Simulation summary

crystal & symmetry & method & formation energy per atom [eV atom⁻¹] \\
\hline
BaLaIn$_2$ & P4/mmm & r2SCAN & -0.58 \\
WRhPt$_6$ & I4/mmm & r2SCAN & -0.20 \\
Ca$_2$AlOsO$_6$ & P2$_1$/c & r2SCAN & -2.63 \\
V$_3$P$_6$O$_{20}$ & C222$_1$ & r²SCAN+U & -2.46 \\